{"compound": "InGaZnO4 (amorphous, low density, 4.75 g/cm³)", "system": "O atom (bonded to 1 In, 1 Ga and 1 Zn; 3.44 Å from the defect) at interstitial H (charge -1; as H on metal; nearest metals In at 1.8 Å, Ga at 3.0 Å, Ga at 3.0 Å, In at 3.0 Å and Zn at 3.1 Å)", "method": "HSE06 on r2SCAN geometries", "remark": "such values missed their lab check; a learned potential made the glass; usually not the lowest form at this charge", "¹⁷O C_Q [MHz]": 5.55}